crystal; system; functional; remark; result
gaseous RuOF⁻; quintet, anion of: fluorooxoruthenium; ωB97X-D3(BJ); a ground state's spin is unsure; "interatomic distance d(Ru-O) 1.759 Å; interatomic distance d(Ru-F) 2.038 Å; F–Ru–O interatomic angle 180 degrees"
gaseous RuOF3⁻; singlet, anion of: trifluorooxoruthenium; ωB97X-D3(BJ); a ground state's spin is unsure; "interatomic distance d(Ru-O) 1.640 Å; center-to-ligand Ru-F separation 1.929 Å; F–Ru–F angle 94 degrees; F–Ru–O interatomic angle 123 degrees"
gaseous RuO2I⁻; singlet, anion of: iododioxoruthenium; ωB97X-D3(BJ); -; "center-to-ligand Ru-O separation 1.667 Å; interatomic distance d(Ru-I) 2.604 Å; I–Ru–O interatomic angle 111 degrees; O–Ru–O angle 139 degrees"
gas-phase reaction RuCp2 + Si(OH)4 → Ru(OSi(OH)3)Cp + CpH; "second reactant: a molecular model of a silanol, in a model with no Si-H; surface modeled: silica"; ωB97X-D3(BJ); the new group bends back onto the metal, which a surface may not allow; "length of the newly formed Ru–O bond in the first product 2.03 Å; Ru-O Mayer BO (bond formed, product 1) 0.51; q_Ru (Hirshfeld, product 1) 0.37 e"
gaseous RuO2; name: ruthenium dioxide; ωB97X-D3(BJ); -; "center-to-ligand Ru-O separation 1.655 Å; O–Ru–O angle 154 degrees"
gaseous Ru(OH)2⁺; quartet, cation of: dihydroxoruthenium; ωB97X-D3(BJ); a ground state's spin is unsure; "center-to-ligand Ru-O separation 1.791 Å; O–Ru–O angle 129 degrees"